Calculated properties

At the PET-OMat-S+D3(BJ) (machine-learned potential) level, Ge5C3 (I-42m, #121) shows an enthalpy of formation of 0.47 eV atom⁻¹.

At the r²SCAN level, CaMoO4 (P21/c) shows an enthalpy of formation of -2.57 eV atom⁻¹. When CaMoO4 (I41/a) is measured, the formation enthalpy is -1541.4 kJ/mol (single crystal, 298 K).

At the GGA-PBEsol level, Ca3PtAl3Sn2 (P-62m, #189) shows an enthalpy of formation of -0.70 eV atom⁻¹.

According to MACE-MPA-0 (machine-learned potential), CaAgGa2Ge (I4mm, #107) has an enthalpy of formation of -0.36 eV atom⁻¹.

At the LDA level, CuAgGa2Se2Te2 (P1, #1) (remark: doubtful: it includes the strain energy of another functional's geometry) shows an enthalpy of formation of -0.29 eV atom⁻¹.

According to optB88-vdW, TaMoCN (Pmn21, #31) (remark: doubtful: it includes the strain energy of another functional's geometry) has an enthalpy of formation of -0.58 eV atom⁻¹.

According to rev-vdW-DF2, ordered MoS1.5Te0.5 (Pm, #6) has an enthalpy of formation of -0.82 eV atom⁻¹.

According to mBEEF, γ′-tetracobalt nitride has an enthalpy of formation of 0.05 eV atom⁻¹.